Hf_Ta substitutional defect in amorphous Ta39Al14N47, mean value over the sites sampled
functional: r²SCAN
remark: not checked against measurements; a learned potential made the glass
substitutional defect formation energy (bulk Hf and bulk Ta reservoirs): -0.97 eV

4H-carborundum, B–Mg defect pair (B_Si–Mg_Si), kk configuration on Si sites, total magnetic moment 2 μ_B for q = +1 and 3 μ_B for q = 0
functional: r²SCAN
remark: the spin is unsure; a lower electronic state was found; one charge would lose its carrier to a band; such energies were too low in their lab check
vertical transition energy for radiative electron capture, initial charge state +1: 2.20 eV
Franck-Condon photoionization energy for hole release from charge +1: 0.40 eV

single tungsten atom adsorbed on the Si-terminated (112) facet of C11b-structured WSi2, most stable rearrangement of the surface atoms found with 1×1 periodicity
functional: r²SCAN
remark: this method missed its lab check on pure metals' adatoms; its lowest form is W on Si's site plus Si adatom; a lower path may exist; may depend on the cell's size; uses lower magnetic states in which it wasn't relaxed; this form of the face wouldn't be stable in equilibrium; may not be converged with the cell's size
Ea of diffusion ∥ [11-1], formation energy included, stoichiometric crystal at 300 °C: 4.10 eV
activation energy for diffusion perpendicular to [11-1] (formation + migration), stoichiometric crystal at 300 °C: 4.02 eV

titanium trialuminide (I4/mmm, #139), S trapped at a vacancy of Al, lowest in energy of the symmetry-distinct Al sites
functional: r²SCAN
remark: not checked against measurements
log₁₀ cv for 50% S trapping at 100 °C (cv in vacancies per host atom): -63.2
log₁₀ cv for 50% S trapping at 400 °C (cv in vacancies per host atom): -35.4
log₁₀ cv for 50% S trapping at 800 °C (cv in vacancies per host atom): -22.5

a free-standing (010) film of 6 cation layers cut from antipolar orthorhombic (Pbca) HfO2, indexed on a 10.0 × 5.2 × 5.0 Å cell, with 2 × (O replaced by 2 F) on each face per 50 Å² cell
functional: one-shot HSE06 on r2SCAN+rVV10 orbitals and geometries
remark: not checked against measurements; the k-mesh can miss a band edge
bulk-referenced electron affinity (average of the two surfaces): 2.95 eV

(2×1) Si(100) with one chlorine atom chemisorbed on each atom of the surface dimers, etch step Cl(g) → Cl (on the site's own Si), with the surface's Ge-Si parted (the first reaction of Cl• near the Si-Si back bond of (*Ge)(*Si)SiCl2; once the site has reacted with 1 Cl2; Ge in place of one of the site's Si neighbours), periodic slab with a lateral area of 1.18 nm²
functional: transition-state theory on RPBE//r2SCAN+rVV10
remark: r2SCAN+rVV10 missed its lab check on barriers; another bond may react more easily; includes the strain of a crowded layer; semilocal DFT tends to lower or remove radicals' barriers
log₁₀ of the surface reaction rate constant k (s⁻¹) from the adsorbed state at 25 °C: 6.6
log₁₀ of the surface reaction rate constant k (s⁻¹) from the adsorbed state at 250 °C: 9.0
log₁₀ of the surface reaction rate constant k (s⁻¹) from the adsorbed state at 600 °C: 10.2

Ge dangling bond back-bonded to two Ge and one O near the SiO2/Ge(001) interface, 0.6 Å into the Ge from interface 1, total charge 0, reaction: Ge• + NH3 → Ge-NH2 + H
functional: r²SCAN
remark: one path at one site in one model; the bonds that change differ from those named; the released atom ends up bonded, not free; not checked against measurements
backward barrier: 0.37 eV

gaseous ZnMe(CH2SiMe3), name: methyl(trimethylsilylmethyl)zinc
functional: G0W0@ωB97X-D3(BJ)//ωB97X-D3(BJ)
remark: not checked against measurements
BE of occupied level 8 (levels counted from the highest, degeneracies grouped): 14.3 eV
BE of occupied level 9 (levels counted from the highest, degeneracies grouped): 15.3 eV
BE of occupied level 10 (levels counted from the highest, degeneracies grouped): 16.5 eV
BE of occupied level 11 (levels counted from the highest, degeneracies grouped): 16.6 eV
BE of occupied level 12 (levels counted from the highest, degeneracies grouped): 21.0 eV
BE of occupied level 13 (levels counted from the highest, degeneracies grouped): 21.6 eV

aluminium nitride, Li–Ti defect pair (Li_Al–Ti_Al), charge 0, spin 1/2, about Cs symmetry, nucleus: N with 4 Al at 1.89 to 1.90 Å, 2.89 Å from the atom with the most spin
functional: HSE06
¹⁴N principal hyperfine coupling constant (smallest in magnitude): 1.06 MHz
intermediate-magnitude principal value of the ¹⁴N hyperfine tensor: 1.11 MHz
A(¹⁴N) principal value (largest in magnitude): 8.62 MHz
core contribution to A_iso(¹⁴N): -2.33 MHz

amorphous Ga2O3 (a-Ga2O3), O atom (bonded to 3 Ga at 1.80 to 2.06 Å), quenched, defect-free, sample ID 7
functional: HSE06 on r2SCAN geometries
remark: such values missed their lab check; a learned potential made the glass
¹⁷O quadrupole coupling C_Q (eQV_zz/h): 5.54 MHz

amorphous In-Ga oxide (In:Ga = 1:1), Ga atom (bonded to 4 O; 3.90 Å from the defect) at an O vacancy (charge +2; the missing O was bonded to 3 In and 1 Ga; nearest metals In at 2.0 Å, In at 2.1 Å, Ga at 2.3 Å, In at 2.5 Å and Ga at 3.3 Å)
functional: LAK on r2SCAN geometries
remark: such values missed their lab check; a learned potential made the glass
gallium-71 quadrupolar coupling C_Q: 23.0 MHz

surface reaction SiH3CH2CHCH2_ads → CH2CHCH2_ads + SiH3_ads at the Co/Si-terminated (110) surface of CoSi2
functional: harmonic transition-state theory on RPBE//rev-vdW-DF2
remark: the path may rise further; it probably has a faster way to split; only an estimate, as no saddle converged
lg(k_fwd/s⁻¹) at 200 °C: -1.4
lg(k_fwd/s⁻¹) at 300 °C: 1.0
lg(k_fwd/s⁻¹) at 400 °C: 2.6
log10 kb (s⁻¹ per site, unit coverages) at 300 °C: -0.4
log10 γ at 300 °C, γ = reaction probability per gas-surface collision: -13.1

aqueous cleavage of the Si-O bond of Si(C(CH3)3)(CH3)2-OSiH3 (a cluster model of a silylated oxide or low-k film) by water, in neat water with 3 additional explicit waters, direct route without adduct formation
functional: ωB97M-V/SMD//B3LYP-D4
remark: this method missed its lab check
relative Gibbs energy of the pre-reactive complex (25 °C, separated reactants as zero): 18.2 kJ/mol
transition-state free energy relative to infinitely separated reactants at 25 °C (new Si–O bond forms as old Si–O bond breaks, with 4 H transfers): 159.5 kJ/mol
G(product complex) − G(separated reactants) at 25 °C: 28.3 kJ/mol

SiO2(101) (α-cristobalite, 4.9 single silanols/nm²), band of the antisymmetric C-H stretch of CH3 bonded to N (the lower in wavenumber of 2 such; 3 modes per cell) at the reacting site after the step Zn-O-H* + Hf(NMe2)4 → Zn-O-Hf(NMe2)3* + HNMe2 (earlier: ZnMe2 binds at O-H and loses Me as CH4, then H2O replaces the grafted group's Me with OH, releasing CH4), lateral cell size 1.6 nm²
functional: rev-vdW-DF2
remark: not checked against measurements; the product may have lower forms
IR intensity per cell with the field normal to the surface: 16 km/mol

amorphous In-Ga-Zn oxide (In:Ga:Zn = 4:1:1), In atom (bonded to 6 O; 3.64 Å from the defect) at an O vacancy (charge +2; the missing O was bonded to 4 In; nearest metals In at 2.0 Å, In at 2.6 Å, In at 2.6 Å, In at 2.7 Å and In at 3.6 Å)
functional: LAK on r2SCAN geometries
remark: such values missed their lab check, which had only other elements; a learned potential made the glass; includes a lasting rearrangement of the glass
¹¹⁵In C_Q: 113 MHz

ordered Hf0.5Zr0.5O2 (Pc, #7), La–Sr defect pair (La_Zr–Sr_Hf), polar orthorhombic phase, Hf and Zr in alternate (001) planes, charge 0, spin 1/2, about C1 symmetry, nucleus: Zr with 8 O at 2.03 to 2.59 Å, 2.2 Å from the atom with the most spin
functional: r2SCAN on HSE06 geometries
remark: the defect's images may have set the spin's place; the isotropic part lacks core polarization; in a test radical the isotropic part was over 25% off the all-electron value
axial hyperfine parameter b of ⁹¹Zr (defined by A∥ = a + 2b): 0.64 MHz

A-type lanthanum(III) oxide, Si replacing La, charge state -1, Cs symmetry
functional: r²SCAN
remark: the structure may be metastable in r2SCAN
⟨d(Si–O)⟩ over 2 O neighbors of the defect Si: 1.725 Å
total spin moment m_spin: 0 μ_B

c-boron monophosphide, Na replacing B, q = +1, S = 1/2, Na relaxed off-site, no electron-phonon scattering, defect density 1e20 cm⁻³
functional: r2SCAN + T-matrix and Boltzmann transport
remark: this method missed its lab check on dopants that give free carriers; leaves out scattering by the defect's spin or reorientation; rough, as its spin state depends on the k-points; rough, as an atom is too loosely held to be harmonic; its structure depends on the supercell's size
κL at 200 K: 156 W/(m·K)
κL at 400 K: 103 W/(m·K)
κL at 600 K: 79.9 W/(m·K)

hydroxylated α-Al2O3(0001) slab carrying 15.3 bridging OH groups per square nanometer of surface, In atom (bonded to 3 I, and to 3 O of the surface) of intact adsorbed InI3, surface coverage 0.73 nm⁻²
functional: r2SCAN+rVV10
shortest In-I bond distance: 2.78 Å
distance from In to its farthest bonded I neighbor: 2.84 Å
minimum adsorbate–substrate bond length d(In–O): 2.30 Å
max. In-O bond length (adsorbate-substrate): 2.34 Å
z − z(top heavy atom of the adsorbate-free surface): 1.8 Å

hydroxylated (-111) surface of monoclinic ZrO2 with 4.5 bridging OH groups per nm², Si atom (bonded to 2 H and 2 N, and to O of the surface) of intact adsorbed SiH2(NEt2)2, surface coverage 0.75 nm⁻²
functional: r2SCAN ΔSCF on r2SCAN+rVV10 geometries
remark: its lab check passed, but had no case like this; a bond of the surface opens
Si 2p3/2 binding energy (referenced to the vacuum level of the adsorbate-free surface, calibrated to one measured line): 105.72 eV

zinc telluride, Mn replacing Zn, lowest-energy configuration for each charge state
functional: r²SCAN
remark: not checked against measurements
triply degenerate eigenvalue of the elastic dipole tensor (q = 0, > 0 for dilatation of the crystal): 1.9 eV

Ru(0001)-(2×2) with 0.25 ML of O in hcp sites, Cl atom (bonded to W, and to 2 Ru of the surface) of intact adsorbed WOCl4, surface coverage 0.99 nm⁻²
functional: r2SCAN+rVV10
remark: at best metastable, as a reacted form is lower
internuclear distance of the chlorine-tungsten bond: 2.59 Å
minimum adsorbate–substrate bond length d(Cl–Ru): 2.45 Å
max. Cl-Ru bond length (adsorbate-substrate): 2.47 Å
z − z(top heavy atom of the adsorbate-free surface): 1.0 Å

titanium diboride (P6/mmm, #191), Fe replacing B
functional: RPBE on r2SCAN geometries
remark: not checked against measurements; may not be converged with the cell's size
heat of solution of iron (references: bulk Fe and bulk B): 4.78 eV

amorphous In-Ga-O with In:Ga = 3:1, Ga atom (bonded to 4 O at 1.82 to 1.88 Å), quenched, defect-free, sample ID 6
functional: r²SCAN
remark: such values missed their lab check; a learned potential made the glass
gallium-71 quadrupolar coupling C_Q: 11.8 MHz
quadrupolar asymmetry: 0.82